DFT results

| Compound | System | Method | Remark | Adlayer formation energy per adsorbate at 16.5/nm², with gas-phase H2 as the reference state [eV] | Adlayer formation energy per adsorbate at 18.9/nm², with gas-phase H2 as the reference state [eV] | Adlayer formation energy per adsorbate at 23.6/nm², with gas-phase H2 as the reference state [eV] |
|---|---|---|---|---|---|---|
| an adlayer of atomic H on Ni(111) | 0.85 nm² cell | rev-vdW-DF2 | not checked against measurements | -0.54 | -0.53 | -0.40 |